DFT results

| crystal | space group | theory | minimum optical phonon frequency ω_min at the Γ point (imaginary modes negative) [cm^-1] |
|---|---|---|---|
| Ti4Te3Se | #5 | PET-OMat-S (machine-learned potential) | 98.13 |